Simulation summary

At the DFT-HSE06 level, β-Mg2P2O7 shows a computed smallest direct gap of 7.80 eV.
According to DFT-r2SCAN, BaSrCaPd3O6 [Fmmm] (no spin) has an atomic volume of 15 A^3/atom.
According to DFT-r2SCAN, monoclinic Nb5Bi [C2/m] has an atomic volume of 19 A^3/atom.
At the DFT-r2SCAN level, a neutral Ca vacancy (VCa) in monoclinic NaCaPt2Ge [Cc] shows a M_tot(with vacancy) − M_tot(pristine) of 0.00 Bohr magnetons.